DFT results

Within optB88-vdW, a cubic FeRu(001) slab [Fd-3m, #227] (3.7 Å film) (remark: not the ground state) is found to have a N(E) within ~0.2 eV of E_F of 1.453 states/eV per atom, a spin polarisation of the electronic states near the Fermi level of -3.38 % and a maximum spin magnetic moment on a single atom of 2.792 μ_B.
an alpha-lead fluoride(010) slab (7.8 Å film) was studied in PBEsol (remark: doubtful: it includes the strain energy of another functional's geometry), where its surface energy σ equals 0.43 J/m^2.
Within PBEsol, a rhombohedral GaIn4P3Sb2(11-20) slab [R3m, #160] (6.4 Å film) is found to have a mean nearest-neighbour distance of 2.550 Å, a vertical distance between the film's topmost and bottommost nuclei of 5.241 Å and a separation of the closest pair of atoms of 2.373 Å.
a hcp nickel(10-10) slab [P6_3/mmc, #194] (10.8 Å film) was studied in PBE, where its calculated band gap equals 0.00 eV. In experiments on bulk Ni (Fm-3m), the band gap is 0 eV (a metal, no gap).